Simulation summary

| Compound | System | Theory | Remark | Arrhenius-form activation energy for release of the gaseous product from the surface at 250 °C [eV] | log10 of the product desorption prefactor in s⁻¹ (250 °C) | log10 of the first-order rate constant for desorption of the gaseous product in s⁻¹ at 250 °C |
|---|---|---|---|---|---|---|
| (001)-oriented monoclinic HfO2 with an aminated surface of 3.8 NH2 bridges and 3.8 OH bridges per nm² | reaction O-H* + Ru(EtCp)2 → O-Ru(EtCp)* + EtCpH (Ru(EtCp)2 = bis(ethylcyclopentadienyl)ruthenium), supercell area 1.06 nm², p_gas = 10 Pa | transition-state theory on r2SCAN+rVV10 | not checked against measurements; the slab has a lower form | 0.84 | 18.5 | 10.4 |